SrCu(SO4)2 (P-1) / r2SCAN shifted to the HSE06 gap / refractive index at 589 nm (at 52° from b): 1.64 / refractive index at 589 nm (at 32° from c): 1.71 / refractive index at 589 nm (at 10° from a): 1.73
CoNi3Si8 (Pm-3m, no. 221) / r²SCAN / shear modulus: 85.6 GPa / Young's modulus: 221 GPa / Poisson ratio: 0.29 / density: 4.98 g/cm³ / hydrostatic bulk modulus: 177 GPa / universal anisotropy index: 0.86